SrPdScSe₃ (space group Cmcm) / DFT-r2SCAN / magnitude of CQ(Sc) 5.77 MHz / highest nuclear quadrupole resonance frequency of scandium 1.19 MHz
SrZnAl₂ (space group Cmcm) / DFT-r2SCAN / magnitude of CQ(Zn) 6.62 MHz / highest nuclear quadrupole resonance frequency of zinc 1.87 MHz / Vzz at the Al nucleus 1.30 ×10²¹ V/m² / η of the EFG at Al 0.76 / magnitude of CQ(Al) 4.60 MHz / highest nuclear quadrupole resonance frequency of aluminum 1.27 MHz
RbLu(SeO₄)₂ (space group P3̄) / DFT-r2SCAN / magnitude of CQ(Lu) 570 MHz / highest nuclear quadrupole resonance frequency of lutetium 122 MHz / Vzz at the Se nucleus -6.81 ×10²¹ V/m² / η of the EFG at Se 0.00
SrPd₄CuIn₂ (space group R3̄m) / DFT-r2SCAN / magnitude of CQ(Cu) 8.58 MHz / highest nuclear quadrupole resonance frequency of copper 4.29 MHz / Vzz at the In nucleus 10.2 ×10²¹ V/m² / η of the EFG at In 0.00 / magnitude of CQ(In) 190 MHz / highest nuclear quadrupole resonance frequency of indium 31.6 MHz
Pd₂CuAl (space group I4/mmm) / DFT-r2SCAN / magnitude of CQ(Cu) 9.80 MHz / highest nuclear quadrupole resonance frequency of copper 4.90 MHz / Vzz at the Al nucleus -0.77 ×10²¹ V/m² / η of the EFG at Al 0.00 / magnitude of CQ(Al) 2.72 MHz / highest nuclear quadrupole resonance frequency of aluminum 0.816 MHz
Ca2Cu4Zn3Al (space group P-4m2) / DFT-r2SCAN / magnitude of CQ(Al) 4.73 MHz / highest nuclear quadrupole resonance frequency of aluminum 1.42 MHz
Sr₂PdTiO₆ (space group I4/m) / DFT-r2SCAN / magnitude of CQ(Ti) 4.59 MHz / highest nuclear quadrupole resonance frequency of titanium 0.984 MHz
Ba₂CuO₄ (space group I4/mmm) / DFT-r2SCAN / magnitude of CQ(Cu) 10.5 MHz / highest nuclear quadrupole resonance frequency of copper 5.27 MHz
NiSc2TiO6 (space group R3) / r2SCAN+U / magnitude of CQ(Ti) 8.49 MHz / highest nuclear quadrupole resonance frequency of titanium 1.82 MHz
C₁₄H₁₅NO (space group Pc) / r2SCAN+rVV10 / magnitude of CQ(N) 3.80 MHz / highest nuclear quadrupole resonance frequency of nitrogen 3.12 MHz
alpha-nickel monosulfide (space group P6₃/mmc) / DFT-r2SCAN / magnitude of CQ(S) 5.05 MHz / highest nuclear quadrupole resonance frequency of sulfur 2.52 MHz
La₂Ir₄GeSb₃ (space group P4̄m2) / DFT-r2SCAN / magnitude of CQ(Ge) 28.4 MHz / highest nuclear quadrupole resonance frequency of germanium 4.73 MHz
Ba₂PdAu₃In₄ (space group P4̄m2) / DFT-r2SCAN / magnitude of CQ(Pd) 111 MHz / highest nuclear quadrupole resonance frequency of palladium 33.2 MHz
Ti₆Al₂N (space group P3̄m1) / DFT-r2SCAN / magnitude of CQ(Al) 0.913 MHz / highest nuclear quadrupole resonance frequency of aluminum 0.274 MHz / Vzz at the N nucleus -0.53 ×10²¹ V/m² / η of the EFG at N 0.00 / magnitude of CQ(N) 0.263 MHz / highest nuclear quadrupole resonance frequency of nitrogen 0.197 MHz
C14H18Cl2N2Pd (space group P-1) / r2SCAN+rVV10 / magnitude of CQ(Cl) 36.5 MHz / highest nuclear quadrupole resonance frequency of chlorine 18.3 MHz
Y₂SiCl₂ (space group P3̄m1) / r2SCAN+rVV10 / magnitude of CQ(Cl) 4.04 MHz / highest nuclear quadrupole resonance frequency of chlorine 2.02 MHz
Ca2Ir2Al (space group C2/c) / DFT-r2SCAN / magnitude of CQ(Al) 12.2 MHz / highest nuclear quadrupole resonance frequency of aluminum 3.41 MHz
TiNbPd₂ (space group P4/mmm) / DFT-r2SCAN / magnitude of CQ(Pd) 6.27 MHz / highest nuclear quadrupole resonance frequency of palladium 1.88 MHz
BiCuS₂ (space group Pnma) / r2SCAN+rVV10 / magnitude of CQ(Cu) 1.21 MHz / highest nuclear quadrupole resonance frequency of copper 0.618 MHz
Na₂GeTeO₆ (space group P3̄1c) / DFT-r2SCAN / magnitude of CQ(O) 6.60 MHz / highest nuclear quadrupole resonance frequency of oxygen 1.82 MHz
CaMgAuIn (space group C2/m) / DFT-r2SCAN / magnitude of CQ(Mg) 6.16 MHz / highest nuclear quadrupole resonance frequency of magnesium 1.76 MHz / Vzz at the In nucleus 7.62 ×10²¹ V/m² / η of the EFG at In 0.49 / magnitude of CQ(In) 142 MHz / highest nuclear quadrupole resonance frequency of indium 23.3 MHz
Mg₂MnPd₄Sb (space group R3̄m) / DFT-r2SCAN / magnitude of CQ(Mn) 1.87 MHz / highest nuclear quadrupole resonance frequency of manganese 0.560 MHz / Vzz at the Sb nucleus 1.56 ×10²¹ V/m² / η of the EFG at Sb 0.00 / magnitude of CQ(Sb) 20.5 MHz / highest nuclear quadrupole resonance frequency of antimony 6.14 MHz
CaNi2Sb (space group R-3m) / DFT-r2SCAN / magnitude of CQ(Ni) 11.1 MHz / highest nuclear quadrupole resonance frequency of nickel 5.57 MHz / Vzz at the Sb nucleus 13.0 ×10²¹ V/m² / η of the EFG at Sb 0.00 / magnitude of CQ(Sb) 171 MHz / highest nuclear quadrupole resonance frequency of antimony 51.3 MHz
NaGdTe4 (space group P4/nbm) / r2SCAN+rVV10 / magnitude of CQ(Gd) 91.4 MHz / highest nuclear quadrupole resonance frequency of gadolinium 45.7 MHz / Vzz at the Te nucleus 70.8 ×10²¹ V/m² / η of the EFG at Te 0.23
Ba₂Ir₃SbO₁₂ (space group C2) / DFT-r2SCAN / magnitude of CQ(Sb) 60.7 MHz / highest nuclear quadrupole resonance frequency of antimony 18.1 MHz
NaAlP2O7 (space group P21/c) / DFT-r2SCAN / magnitude of CQ(Al) 1.43 MHz / highest nuclear quadrupole resonance frequency of aluminum 0.397 MHz
Rb₂Zn(H₂P₂O₇)₂·2H₂O (space group P1̄) / DFT-r2SCAN / magnitude of CQ(Zn) 1.82 MHz / highest nuclear quadrupole resonance frequency of zinc 0.486 MHz
NaBiZnCl6 (space group P-31c) / r2SCAN+rVV10 / magnitude of CQ(Bi) 50.5 MHz / highest nuclear quadrupole resonance frequency of bismuth 8.42 MHz / Vzz at the Zn nucleus -0.15 ×10²¹ V/m² / η of the EFG at Zn 0.00 / magnitude of CQ(Zn) 0.442 MHz / highest nuclear quadrupole resonance frequency of zinc 0.132 MHz
Ba₂Pd₆SiSb (space group R3̄m) / DFT-r2SCAN / magnitude of CQ(Pd) 161 MHz / highest nuclear quadrupole resonance frequency of palladium 43.9 MHz / Vzz at the Si nucleus -5.93 ×10²¹ V/m² / η of the EFG at Si 0.00 / Vzz at the Sb nucleus 4.47 ×10²¹ V/m² / η of the EFG at Sb 0.00
SrLaRh₅As₂ (space group P4/mmm) / DFT-r2SCAN / magnitude of CQ(La) 26.9 MHz / highest nuclear quadrupole resonance frequency of lanthanum 5.77 MHz / Vzz at the As nucleus 13.8 ×10²¹ V/m² / η of the EFG at As 0.00 / magnitude of CQ(As) 104 MHz / highest nuclear quadrupole resonance frequency of arsenic 51.8 MHz
Ba₂Pt₆GeSb (space group R3̄m) / DFT-r2SCAN / magnitude of CQ(Ge) 50.4 MHz / highest nuclear quadrupole resonance frequency of germanium 8.40 MHz / Vzz at the Sb nucleus 3.88 ×10²¹ V/m² / η of the EFG at Sb 0.00 / magnitude of CQ(Sb) 50.9 MHz / highest nuclear quadrupole resonance frequency of antimony 15.3 MHz
MnTa₂F₁₂ (space group P1̄) / r2SCAN+U+rVV10 / magnitude of CQ(Ta) 437 MHz / highest nuclear quadrupole resonance frequency of tantalum 92.7 MHz